Calculations on Al-site W in ordered In0.125Al0.875N (space group Cm, #8) (chemically ordered alloy, 4b site, 4 N neighbors, mean bond length 1.90 Å) with DFT-HSE06 yield a nearest-neighbor W-N distance (charge state 0) of 2.00 angstrom, a W displacement from the ideal lattice site, charge state 0 of 0.23 angstrom, a nearest-neighbor W-N distance (charge state -1) of 2.03 angstrom and a W displacement from the ideal lattice site, charge state -1 of 0.27 angstrom.
With DFT-HSE06, we obtain for W on Al's site in ScAl7N8 (space group Cm) (an ordered alloy, on the 2a site with 4 N neighbours at a mean 1.91 Å) a nearest-neighbor W-N distance (charge state +3) of 1.85 angstrom, a W displacement from the ideal lattice site, charge state +3 of 0.06 angstrom, a nearest-neighbor W-N distance (charge state +2) of 1.91 angstrom, a W displacement from the ideal lattice site, charge state +2 of 0.17 angstrom, a nearest-neighbor W-N distance (charge state +1) of 1.94 angstrom and a W displacement from the ideal lattice site, charge state +1 of 0.30 angstrom.
Calculations on B-site W in cubic BN with DFT-r2SCAN yield a nearest-neighbor W-N distance (charge state +3) of 1.81 angstrom, a W displacement from the ideal lattice site, charge state +3 of 0.04 angstrom, a nearest-neighbor W-N distance (charge state +2) of 1.84 angstrom, a W displacement from the ideal lattice site, charge state +2 of 0.02 angstrom, a nearest-neighbor W-N distance (charge state 0) of 1.84 angstrom and a W displacement from the ideal lattice site, charge state 0 of 0.18 angstrom.
With DFT-r2SCAN, we obtain for Al-site W in ordered Ga0.125Al0.875N (space group Cm, #8) (chemically ordered alloy, 4b site, 4 N neighbors, mean bond length 1.89 Å) a nearest-neighbor W-N distance (charge state +3) of 1.87 angstrom, a W displacement from the ideal lattice site, charge state +3 of 0.04 angstrom, a nearest-neighbor W-N distance (charge state +2) of 1.90 angstrom, a W displacement from the ideal lattice site, charge state +2 of 0.11 angstrom, a nearest-neighbor W-N distance (charge state +1) of 1.99 angstrom and a W displacement from the ideal lattice site, charge state +1 of 0.18 angstrom.